First-principles data

| Compound | Space group | Case | Method | WF [eV] |
|---|---|---|---|---|
| TaNb4 | I4/m | (001) surface, 4.9 Å film | r2SCAN+D3(BJ)-ATM | 3.66 |